crystal & symmetry & functional & plasma frequency [eV] & rms Fermi velocity [×10⁵ m/s] & resistivity times mean free path [×10⁻¹⁶ Ω m²] & lowest plasma frequency [eV] & highest plasma frequency [eV] & resistivity times mean free path along best axis [×10⁻¹⁶ Ω m²] \\
\hline
monoclinic Ba$_{2}$IrZn$_{2}$ & C2/m, monoclinic & r2SCAN & 2.45 & 3.60 & 33.1 & 2.19 & 2.71 & 28.2 \\
tetragonal Ca$_{2}$RhSn$_{8}$ & P4/mmm, tetragonal & r2SCAN & 3.34 & 6.47 & 30.6 & 2.72 & 3.62 & 26.6 \\
monoclinic Ba$_{2}$RhZnN & P2$_{1}$/m, monoclinic & r2SCAN+rVV10 & 0.92 & 2.15 & 135 & 0.54 & 1.35 & 67.9 \\
tetragonal Zr$_{4}$ZnGa & P4/mcc, tetragonal & r2SCAN & 3.17 & 2.83 & 15.1 & 2.59 & 4.10 & 9.76 \\
orthorhombic W$_{3}$FeB$_{4}$ & Pmm2, orthorhombic & r2SCAN & 3.01 & 3.76 & 22.0 & 2.64 & 3.24 & 19.4 \\
tetragonal Bi$_{2}$AmO$_{4}$Br & P4/mmm, tetragonal & r2SCAN & 0.59 & 1.85 & 522 & 0.43 & 0.66 & 426 \\
tetragonal Pu$_{2}$TcIn & P4/mmm, tetragonal & r2SCAN & 3.46 & 3.04 & 14.0 & 1.45 & 4.11 & 10.1 \\
Ba2PtP3 & P21/c & r2SCAN+rVV10 & 1.90 & 2.74 & 42.3 & 1.20 & 2.46 & 28.4 \\